{"compound": "monoclinic HfO2", "system": "Va_O^{×} defect (4-fold site), 24-site supercell, μ_Hf at the Hf-rich limit", "method": "PET-MAD-S 1.6 (machine-learned potential)", "defect formation energy [eV]": 1.6}
{"compound": "GaSe", "system": "Va_Ga^{×} defect in a sheet, 36-site supercell, μ_Se at the Se-rich limit", "method": "PBE+D3", "remark": "doubtful: it includes the strain energy of another functional's geometry", "defect formation energy [eV]": 1.7}